Calculated properties

Q: What does MACE-MPA-0 (machine-learned potential) give for MgPbS₂ (space group P4/mmm)?
A: The energy of mixing from PbS and MgS in the Fm-3m structure is 190.4 meV/atom.